Calculated properties

compound & theory & remark & thermochemical threshold energy at 0 K [eV] \\
\hline
the gas-phase dissociative electron attachment e⁻ + MnO2F → MnOF + O⁻ & B2GP-PLYP-D3(BJ)//ωB97X-D3(BJ) & not checked against measurements; a ground state's spin is unsure; spin-contaminated & 2.61 \\